According to TM, BeZnHgSe3 (space group Cm) has an electron effective mass of 0.12 m_e. At the optB88-vdW level, W2MoS4Te2 (space group Cm) (+2% strain applied along the [010] axis) (remark: doubtful) shows an electron effective mass of 0.75 m_e. According to r2SCAN, Al5P2AsSb2 (space group Imm2) (P = 3 GPa) (remark: doubtful) has an electron effective mass of 0.31 m_e. According to HSE06, HfSiO4 (space group Cmmm) (under biaxial strain of +1.2% in the (010) plane) has an electron effective mass of 0.51 m_e. At the HSE06+D3 level, C7BrF4N (space group Pna21) (P = 2 GPa) shows an electron effective mass of 2.70 m_e. According to LAK, Ga6AlInAs7Sb (space group Cm) (-1.5% strain applied along the [001] axis) has an electron effective mass of 0.09 m_e. According to HSE06+D3, C14H12Br4 (space group P-1) (at 1.5 GPa) has an electron effective mass of 0.92 m_e. At the MVS level, Sr3WO6 (space group C2/m) shows an electron effective mass of 1.00 m_e. At the r2SCAN level, ordered Cs1.5Na1.5P (space group P3m1) (remark: doubtful: the gap is so narrow that the bands may be inverted) shows an electron effective mass of 0.15 m_e. At the rVV10 level, α-tetrathiafulvalene (C6H4S4) (space group P21/c) (P = 1 GPa) (remark: doubtful) shows an electron effective mass of 1.36 m_e. According to PBEsol, CaMgLa2O5 (space group Immm) has an electron effective mass of 1.13 m_e. At the rVV10 level, C6H2B2Br2Se4 (space group P-1) (using the C6H2B2Cl2Se4 cell parameters) shows an electron effective mass of 1.33 m_e. At the HSE06 level, Cu2GaAlS4 (space group I-4) (+1.5% strain applied along the [110] axis) shows an electron effective mass of 0.23 m_e. At the GLLB-SC level, cubic BP shows an electron effective mass of 0.32 m_e. When it is measured, the electron mass is 0.67 m_e (zincblende, 300 K). According to TASK, Ba2CdZnO2S2 (space group P3m1) has an electron effective mass of 0.34 m_e. At the r2SCAN level, BaPbSnO4 (space group Cmc21) (remark: doubtful) shows an electron effective mass of 0.50 m_e.